compound  symmetry  system  theory  result
Ba2MgS2Br2  I4/mmm, no. 139  biaxial ε_∥ = +1%, (100) plane  HSE06  theoretical E_g (direct) 3.747 eV
ordered Cd0.25Hg0.25Zn0.5Te  Amm2, no. 38  -  r²SCAN  theoretical E_g (direct) 0.755 eV
rock salt barium telluride  -  biaxial ε_∥ = -1.5%, (110) plane  HSE06@PBE  theoretical E_g (direct) 2.495 eV
Li6YLuAs4  C2/m  +1% biaxial strain in the (100) plane  HSE06  theoretical E_g (direct) 0.654 eV; strain-induced change in total energy 1.605 meV atom⁻¹; mean biaxial stress (tension positive) 1.478 GPa